Computed values

* orthorhombic Ca2Cd2SiGe in Imma: BEEF-vdW (remark: doubtful: it includes the strain energy of another functional's geometry) energy relative to the composition-weighted average of CaCdGe and CaCdSi in their P4/nmm forms 0.836 meV per atom